{"formula": "Sn2Si5", "sg": "R3m, rhombohedral", "xc": "vdW-DF-cx", "mean density of states in a window of roughly ±0.4 eV centred on EF [states/eV per atom]": 0.065}
{"formula": "Si2C", "sg": "C2221", "xc": "PBE", "mean density of states in a window of roughly ±0.4 eV centred on EF [states/eV per atom]": 0.065}
{"formula": "FePt2Ni5", "sg": "P4/mmm, tetragonal", "case": "Pd_Ni (next to 8 Ni and 4 Pt), with 20% palladium", "xc": "WC", "mean density of states in a window of roughly ±0.4 eV centred on EF [states/eV per atom]": 1.217, "spin polarization near EF [%]": -32.62, "net μ_spin per cell [μB]": 6.208, "largest single-site spin moment (m_max) [μB]": 2.925}
{"formula": "Zr3Ag", "sg": "Pm-3m, cubic", "xc": "PBE", "mean density of states in a window of roughly ±0.4 eV centred on EF [states/eV per atom]": 1.231}
{"formula": "ordered Hf0.5Ti0.5C", "sg": "R-3m, rhombohedral", "case": "neutral V_C, supercell size: 28 atoms", "xc": "LDA", "mean density of states in a window of roughly ±0.4 eV centred on EF [states/eV per atom]": 0.212}
{"formula": "ordered Sn0.5Ge0.3Si0.2", "sg": "R3m, rhombohedral", "case": "Al_Sn (next to 3 Ge and 1 Sn), with 20% aluminum", "xc": "r²SCAN", "remark": "doubtful", "mean density of states in a window of roughly ±0.4 eV centred on EF [states/eV per atom]": 0.211}
{"formula": "Ca3SiN", "sg": "Pm-3m, cubic", "xc": "LAK", "mean density of states in a window of roughly ±0.4 eV centred on EF [states/eV per atom]": 0.672}
{"formula": "ZrSnTe", "sg": "P4/nmm, tetragonal", "case": "neutral V_Sn, supercell size: 24 atoms", "xc": "revPBE", "remark": "doubtful", "mean density of states in a window of roughly ±0.4 eV centred on EF [states/eV per atom]": 0.360}